r²SCAN run on zinc-blende boron phosphide in F-43m finished: calculated band gap = 1.41 eV; vs measured: band gap = 2.1 eV (zincblende, 300 K)